{"compound": "monoclinic hafnium oxide", "space_group": "P21/c, #14", "system": "H(i)-Ti(Hf) complex, charge +1, atom: O with 1 H at 0.98 Å, 1 Ti at 2.13 Å and 2 Hf at 2.21 to 2.27 Å, 1.0 Å from the defect", "method": "r²SCAN", "QTAIM atomic charge of O in the ground state [e]": -1.32, "change in O Bader charge relative to the perfect crystal [e]": -0.03}
{"compound": "pristine rutile TiO2(110)", "system": "surface O atom (bonded to 2 Ti, and to Hf of the adsorbate; level with the adsorbate-free surface's top heavy atom; one of 2 alike) beside the adsorbed product of the step HfCl4 → HfCl3* + Cl*, coverage 0.87 per nm²", "method": "r2SCAN on r2SCAN+rVV10 geometries", "remark": "the product may have lower forms", "Q_Bader of O (ground state) [e]": -1.20, "QTAIM charge of O in the presence of the core hole, including the hole's charge [e]": -0.76}